DFT results

a slab model of the orthorhombic Pca21 ZrO$_{2}$ (001) surface (free-standing, 6 cation layers) (polar axis ∥ c, H$_{2}$O adsorbed on both sides (1 per side per 27 Å² cell), the positive side losing 1 H⁺ per cell to the negative side) was studied in r2SCAN+rVV10 (remark: not checked against measurements), where its cation layer 1–2 spacing (numbering from the +P face) equals 2.444 angstrom, its cation layer 2–3 spacing (numbering from the +P face) equals 2.527 angstrom, its cation layer 3–4 spacing (numbering from the +P face) equals 2.530 angstrom, its cation layer 4–5 spacing (numbering from the +P face) equals 2.545 angstrom and its cation layer 5–6 spacing (numbering from the +P face) equals 2.522 angstrom. Within r2SCAN+rVV10, a free-standing (001) film of 4 cation layers cut from tetragonal (P42/nmc) Hf0.5Zr0.5O2 (indexed on a 3.6 × 3.6 × 5.2 Å cell, Hf and Zr in alternate planes, bare) (remark: not checked against measurements; it may have no barrier to the lower form; only metastable) is found to have a cation sublattice layer spacing L1–L2 (L1 at the surface, both faces averaged) of 2.643 angstrom and a cation sublattice layer spacing L2–L3 (L1 at the surface, both faces averaged) of 2.633 angstrom. a freestanding ($\bar{1}$11)-oriented monoclinic HfO$_{2}$ (P21/c) thin film with a thickness of 6 cation layers (bare 2×1 slab) was studied in r2SCAN+rVV10 (remark: not checked against measurements), where its cation sublattice layer spacing L1–L2 (L1 at the surface, both faces averaged) equals 3.151 angstrom, its cation sublattice layer spacing L2–L3 (L1 at the surface, both faces averaged) equals 3.139 angstrom and its cation sublattice layer spacing L3–L4 (L1 at the surface, both faces averaged) equals 3.140 angstrom. Within r2SCAN+rVV10, a free-standing (110) film of 4 cation layers cut from rutile (P42/mnm) TiO2 (in-plane lattice relaxed, with areas as cut, bare) (remark: not checked against measurements) is found to have a cation sublattice layer spacing L1–L2 (L1 at the surface, both faces averaged) of 3.261 angstrom and a cation sublattice layer spacing L2–L3 (L1 at the surface, both faces averaged) of 3.375 angstrom. a free-standing (010) film of 12 cation layers cut from θ (C2/m) Al2O3 (indexed on a 11.8 × 2.9 × 5.6 Å cell, bare) was studied in r2SCAN+rVV10 (remark: not checked against measurements), where its interplanar spacing of cation planes 1 and 2, indexed from the surface with the higher vacuum energy level equals 1.670 angstrom, its interplanar spacing of cation planes 2 and 3, indexed from the surface with the higher vacuum energy level equals 1.373 angstrom, its interplanar spacing of cation planes 3 and 4, indexed from the surface with the higher vacuum energy level equals 1.502 angstrom, its interplanar spacing of cation planes 4 and 5, indexed from the surface with the higher vacuum energy level equals 1.432 angstrom, its interplanar spacing of cation planes 5 and 6, indexed from the surface with the higher vacuum energy level equals 1.463 angstrom and its interplanar spacing of cation planes 6 and 7, indexed from the surface with the higher vacuum energy level equals 1.446 angstrom.